Computed values

Ce2S5Sn (space group No. 55), U: 5, valence: 3 / r2SCAN+U, with Ce³⁺ and U = 5 eV / r2SCAN+U energy of the highest occupied 4f state -2.4 eV / position of the lowest unoccupied 4f level (r2SCAN+U) 3.5 eV
Ir3La2Sn3Y (space group No. 38) / DFT-PBE / volume 22.7 A^3/atom
TlSe-type GaInTe2 / r2SCAN+rVV10 / net magnetic moment μ 0.00 Bohr magnetons per atom
Mg2Ni8NpY (space group No. 160) / DFT-r2SCAN / volume 14.0 A^3/atom
C40 Si2Ta(0001) surface (space group No. 180) / DFT-r2SCAN (remark: on (0001), with the saddle 0.46 eV below the gas) / r2SCAN E_act for surface dissociation of H2 (gas-phase initial state) 0.00 eV
MgRh2Sn3 (space group R3m) / DFT-r2SCAN / volume 20.6 A^3/atom
Au(100) surface (space group No. 225) / r2SCAN+rVV10 / surface energy per unit area 1.39 J/m^2 [observed: Au (Fm-3m): mean surface energy = 1.41 J/m² (at melting point, in vacuum, zero creep)]
Hg2CrO5 (space group C2/m), neutral O vacancy / DFT-r2SCAN / net moment change per monovacancy (ΔM_vac) 0.00 μB
Ba3Er2O5Te (space group No. 123) / DFT-r2SCAN / self-trapped hole level depth 1.06 eV / self-trapped hole (STH) binding energy 0.17 eV
GaAs with 40% GaP, doped with 10^19.6 cm⁻³ Zn, grown at 600 °C with anion share 0.7 / HSE (33% exact exchange) with charged-cell correction / acceptor energy level 0.0331 eV
CoIrNa2S4 (space group No. 12) / DFT-HSE06 / theoretical energy band gap 1.61 eV
LaNi4Th (space group No. 129) / DFT-r2SCAN / ρ 9.31 g cm⁻³ / decomposition energy (negative if stable) 30 meV atom⁻¹ / cohesive energy per atom 5.06 eV/atom / density of states at the Fermi level 0.41 per eV per atom
Tl2HgSnS4 (space group I-42m) / r2SCAN+rVV10 / net magnetic moment μ 0.00 Bohr magnetons per atom
CaLuPd2 (space group No. 123) / DFT-r2SCAN / volume 20.9 A^3/atom
Si: the Si(001) surface with 1 Cl, 3 Ge and 2 Si added, structure 266dbf / our DFT code (PBEsol) / energy difference ΔE with respect to the starting configuration -1.46 eV
WS2, doped with 10^20.5 cm⁻³ Nb, grown at 1100 °C with anion share 0.5 and 10^0 bar of hydrogen, annealed at 800 °C / VASP (PBEsol with hybrid band edges) (remark: hydrogen from H2 or its compound with the anion, whichever gives it the lower chemical potential) / log10 of the free hole concentration p in cm⁻³ 20.50 / acceptor energy level 0.186 eV / log₁₀(solubility/cm⁻³) 20.40 / solute supersaturation Δμ 0.131 eV
⅓ Cl + ⅓ F + ⅓ H on diamond (111) at +2.5% strain / our DFT code (r2SCAN) / ionisation potential 6.27 eV / surface electron affinity 2.05 eV
PrNiHgH2 (space group P63/mmc) / DFT-r2SCAN (remark: 4f moments left out) / net magnetic moment μ 0.00 Bohr magnetons per atom
beta-W(100) surface / DFT-PBE / surface energy per unit area 3.35 J/m^2 [observed: W (Im-3m): mean surface energy = 2.9 J/m²]
Ca2Ir (space group No. 136) / DFT-PBE / ΔHf -0.10 eV/atom
GeO8Si2Ti (space group No. 115) / r2SCAN+rVV10 / largest principal effective mass of holes 5.37 m0 / vertical energy spacing from the valence band edge to the next band below 0.21 eV / smallest splitting between the lowest and next conduction bands near the conduction band minimum 0.49 eV / minimum VB1–VB2 splitting over states near the VBM 0.00 eV
H2La (space group No. 186) / r2SCAN+rVV10 / ρ 5.31 g cm⁻³ / cohesive energy per atom 3.56 eV/atom / density of states at the Fermi level 0.28 per eV per atom [observed: H2La (fcc, Fm-3m): density = 5.14 g/cm³]
As2VZr2 (space group No. 129) / DFT-PBEsol / net magnetic moment μ 0.00 Bohr magnetons per atom
As4Cu3Mn4 (space group No. 111) / DFT-r2SCAN / largest atomic magnetic moment 3.94 μB / spontaneous magnetization 0.00 T / unsigned degree of spin polarisation at EF 0.0 % / energy gain of the FM state over the most stable alternative spin configuration -178 meV per magnetic atom
Al8CaHMn4 (space group No. 139) / DFT-r2SCAN / net magnetic moment μ 0.00 Bohr magnetons per atom
S4SrW (space group No. 121) / r2SCAN+rVV10 / net magnetic moment μ 0.00 Bohr magnetons per atom
Cs2F2HI (space group No. 127) / r2SCAN+rVV10 / ρ 4.42 g cm⁻³ / decomposition energy (negative if stable) 4 meV atom⁻¹ / cohesive energy per atom 3.42 eV/atom
Eu2IIr2 (space group No. 187) / DFT-r2SCAN (remark: the magnetic order is undecided) / net magnetic moment μ 2.57 Bohr magnetons per atom
Mn2NaO4 (space group No. 10) / r2SCAN+U / ρ 3.82 g cm⁻³
Cd3Zn3(BO3)4 (space group R3), ion: Mn2+, site: Cd / r2SCAN+U, scaled to measurement / Mn²⁺ luminescence energy from r2SCAN+U 1.95 eV
1.4 µm of InP, doped to 2e16 cm⁻³ / DFT-PBEsol / energy of formation from the binary constituents 0.0 meV atom⁻¹
NaCuTe (space group P63/mmc) / DFT-HSE06 / theoretical energy band gap 1.69 eV